Simulation summary

tetragonal AlHfNbO6 (P42nm), (1 0 0) slab, 4.7 Å thick film by DFT-HSE06 -> theoretical band gap 4.95 eV
monoclinic BaPb7Si4O16 (Pm) by DFT-HSE06 -> theoretical band gap 4.23 eV
tetragonal BaPtIn3 (P4/nmm) by HSE12s -> theoretical band gap 0.00 eV
orthorhombic Sc2GaAl2N5 (F222) by MS0 -> theoretical band gap 2.56 eV